r²SCAN gives Zr3SnO in Cmcm a D(E$_F$) with spin-orbit interaction of 0.56 per eV per atom.
r²SCAN gives Bi$_2$RhZr$_4$ in I4/mcm a D(E$_F$) with spin-orbit interaction of 0.46 per eV per atom.
r²SCAN predicts that AlIn$_2$Au$_4$Ca in R-3m has a D(E$_F$) with spin-orbit interaction of 0.30 per eV per atom.
r2SCAN+rVV10 predicts that AgLa$_5$Te$_4$ in Immm has a D(E$_F$) with spin-orbit interaction of 0.64 per eV per atom.
r²SCAN predicts that Ir$_2$LaB$_2$ in Fddd has a D(E$_F$) with spin-orbit interaction of 0.39 per eV per atom and a cohesive energy E$_c$ including the spin-orbit interaction of 6.64 eV per atom.
r²SCAN gives PtRuNiNb in Pmmm a D(E$_F$) with spin-orbit interaction of 0.38 per eV per atom and a cohesive energy E$_c$ including the spin-orbit interaction of 5.98 eV per atom.
r²SCAN gives TaAg$_2$LaBa$_2$O$_8$ in P4/mmm a D(E$_F$) with spin-orbit interaction of 0.11 per eV per atom.
r²SCAN predicts that BiInTi in Fddd has a D(E$_F$) with spin-orbit interaction of 0.67 per eV per atom.
r²SCAN gives ZnAu$_4$Sr in C2/m a D(E$_F$) with spin-orbit interaction of 0.34 per eV per atom.
r²SCAN predicts that PdPtGa2 in P21 has a D(E$_F$) with spin-orbit interaction of 0.22 per eV per atom.
r²SCAN gives CaRuSn4 in I4/mcm a D(E$_F$) with spin-orbit interaction of 0.30 per eV per atom.
r²SCAN predicts that Sn$_7$Pt$_2$Ca$_3$ in Cmmm has a D(E$_F$) with spin-orbit interaction of 0.42 per eV per atom.